aqueous [NiI2(H2O)4], octahedral, triplet / B3LYP-D4/C-PCM with no outer waters / O–H distance for the bond involving the most positive hydrogen atom 0.972 Å / zero-point energy 261.1 kJ mol⁻¹ / coordination number of Ni 6
dissociation of adsorbed cyclo[C(CH₂CH₃)(SiCl₃)CHCHCHCH] into adsorbed cyclo[C(CH₂CH₃)(SiCl₂)CHCHCHCH] and adsorbed Cl on the Ni/Si-terminated NiSi(010) slab (axis convention b < a < c) / r2SCAN+rVV10//rev-vdW-DF2 (remark: the same calculation in rev-vdW-DF2 missed its lab check) / intrinsic activation energy of the surface step, from the adsorbed reactant 1.54 eV / apparent activation energy relative to the gas-phase reactant -0.96 eV
bare h-La₂O₃(0001), surface O atom (bonded to 3 La, and to C of the adsorbate; 0.4 Å above the adsorbate-free surface's top heavy atom) beside intact adsorbed acetylacetone (enol), θ = 0.83 nm⁻² / r2SCAN+rVV10 (remark: at best metastable, as a reacted form is lower) / minimum O–La bond length 2.51 Å / longest O–La bond length 2.60 Å / interatomic distance of the O-C bond (substrate to adsorbate) 1.43 Å
amorphous In-Ga-Zn oxide (In:Ga:Zn = 2:1:2), In atom (bonded to 6 O; 3.89 Å from the defect) at an O vacancy (charge 0; the missing O was bonded to 1 In and 3 Zn; nearest metals Zn at 1.5 Å, In at 1.9 Å, Zn at 2.3 Å, Zn at 2.5 Å and Zn at 3.7 Å) / LAK on r2SCAN geometries (remark: such values missed their lab check, which had only other elements; a learned potential made the glass; the sign means little, as η is near 1) / ¹¹⁵In nuclear quadrupole coupling constant (C_Q) 129 MHz
Al(N(CH3)2)I2 adsorbed on Al/Cu-terminated η2-CuAl(001) (axes b < c < a) / r2SCAN+rVV10//rev-vdW-DF2 (remark: the same calculation in rev-vdW-DF2 missed its lab check on binding energies) / Gibbs adsorption energy within the harmonic approximation at 200 °C and 10 Pa -1.48 eV / Gibbs adsorption energy within the harmonic approximation at 300 °C and 10 Pa -1.18 eV / Gibbs adsorption energy within the harmonic approximation at 400 °C and 10 Pa -0.88 eV
F/Ge(110) at a coverage of one F on every top-layer Ge atom, etch step (*Ge)GeF3 + H2O(g) → *GeH + GeF3(OH)(g) (H2O breaking the last Ge-Ge back bond; once the site has reacted with 2 F2), cell area 1.36 nm² / r2SCAN+rVV10 (remark: the saddle covers only a later part of the step) / ZPE correction to the activation energy from the adsorbed state 0.00 eV / ZPE correction to E_TS (referenced to the separated reactants) 0.13 eV
initially bare W(110), after adsorbing 4.7 Br per nm², reaction HBr(g) → Br(surface) + 1/2 H2(g), 0.85 nm² cell / RPBE//r2SCAN+rVV10 (remark: r2SCAN+rVV10 missed its lab check) / cumulative average reaction energy up to this coverage, starting from zero -1.64 eV
amorphous indium-gallium oxide (2:1 In:Ga), O atom (bonded to 3 In and 1 Ga at 1.97 to 2.27 Å), non-defective cell, melt-quench realization 7 / LAK on r2SCAN geometries (remark: such values missed their lab check; a learned potential made the glass) / ¹⁷O QCC (C_Q) 3.12 MHz
CuAu-I ordered In₀.₅Ga₀.₅As, Au replacing Ga (Au_Ga), alloy with ordered site occupancies, energetically preferred defect structure taken separately for each charge / HSE06 (remark: the spin is unsure; not checked against measurements) / lowest principal value of the force dipole tensor at defect charge q = 0 (positive when it dilates the crystal) -5.4 eV / intermediate eigenvalue of the elastic dipole tensor in charge state 0 (positive for lattice expansion) 3.9 eV / elastic dipole tensor, max. principal value (q = 0, > 0 for expansion) 3.9 eV
a free-standing (100) film of 8 cation layers cut from tetragonal (P42/nmc) Hf0.5Zr0.5O2, indexed on a 3.6 × 3.6 × 5.2 Å cell, Hf and Zr in alternate planes, bare / r2SCAN+rVV10 (remark: the same calculation in HSE06 missed its lab check; it may have no barrier to the lower form; only metastable; the k-mesh can miss a band edge) / IP (bulk VBM, average of both sides) 7.23 eV
H/Si(110) at a coverage of one H on every top-layer Si atom, etch step (*Si)(*SiH)2Si(OH) + H2O(g) + NH3(g) → (*SiH)2Si(OH)2 + *SiH + NH3(g) (H2O breaking the Si-Si back bond, with NH3 as the proton's relay), cell area 1.25 nm² / RPBE//r2SCAN+rVV10 (remark: r2SCAN+rVV10 missed its lab check on barriers; a higher saddle may lie on the way; the saddle covers only a later part of the step; the saddle covers only part of the step) / ΔE‡_rev (adsorbed products → TS) 1.71 eV
RuAl (space group Pm-3m), dissolved Bi, rich limits set by the pure elements or spontaneous vacancies, ignoring other compounds / RPBE on r2SCAN geometries (remark: the same calculation in r2SCAN missed its lab check; this route is in doubt) / activation energy for Al-vacancy-mediated diffusion at equilibrium under Ru-rich conditions, referenced to the most stable site 4.85 eV / equilibrium E_a for Al-vacancy-assisted diffusion from the ground-state site, Al-rich 7.61 eV
Y₂O₃ in non-crystalline form, reaction Y-O + H2 → Y-H + H-O of one molecule with one Y-O bond, at one 2.28 Å bond picked for a low product, with the attacked Y bonded to 6 O, and the leaving O to 4 Y at angles of 89°, 100° and 134° to the bond, with the molecule beside it, before it reacts / r2SCAN+rVV10 (remark: a learned potential made the glass) / Bader atomic charge Q of the attacked yttrium centre 2.16 e / partial charge (Bader) on the leaving O -1.45 e / net atomic charge of the molecule's attacking H from Bader analysis -0.06 e / AIM charge on the hydrogen atom being transferred 0.01 e
amorphous InGaZnO₄ generated with a cooling rate of 3 K/ps, Zn atom (bonded to 4 O; to 5 O without the defect; 2.21 Å from the defect) at an O vacancy holding two H (charge 0; as two H on metals; the missing O was bonded to 2 In and 2 Zn; nearest metals In at 2.0 Å, Zn at 2.0 Å, Zn at 2.2 Å, In at 2.7 Å and Ga at 3.3 Å) / HSE06 on r2SCAN geometries (remark: such values missed their lab check; a learned potential made the glass) / zinc-67 quadrupolar coupling C_Q 28.0 MHz
SiCl₂F₂(ads) → SiCl₂F(ads) + F(ads) over F-precovered (12.3 per nm²) Ru/Si-terminated RuSi(110) of the CsCl type, supercell area of 0.97 nm² / RPBE//rev-vdW-DF2 (remark: the surface itself rearranges; the layer rearranges into a lower form than its reference; the layer has a lower arrangement that the search missed; counts from the reactant's rearranged layer; may include a further rebuilding of the surface; only an estimate, as no saddle converged; the reactant is unbound in this method, so this means little) / intrinsic activation energy of the surface step, from the adsorbed reactant 3.48 eV
(0001)-oriented wurtzite-type Zn₀.₆₇Mg₀.₃₃O between Ti-terminated TiB₂(0001) electrodes at zero bias, 8 cation planes thick, ordered alloy with zigzag chains of the rarer cation, AlB2-type TiB2 strained to fit the film, single domain, planes counted from the interface that the polarization points away from / r2SCAN+rVV10 (remark: not checked against measurements; the electrode is strained by up to 7.3%; an interface reacted) / PDOS of cation plane 1 at the Fermi level 0.055 per eV per cation / PDOS of cation plane 2 at the Fermi level 0.034 per eV per cation / PDOS of cation plane 3 at the Fermi level 0.010 per eV per cation / PDOS of cation plane 4 at the Fermi level 0.0025 per eV per cation / PDOS of cation plane 5 at the Fermi level 0.00079 per eV per cation / PDOS of cation plane 6 at the Fermi level 0.0044 per eV per cation